Simulation summary

## AgAuAs2O6 in C2/c
PBE+D3 results
remark: doubtful: it includes the strain energy of another functional's geometry
energy of mixing from AgAsO3 and AuAsO3 in the C2/c structure: 10.41 meV/atom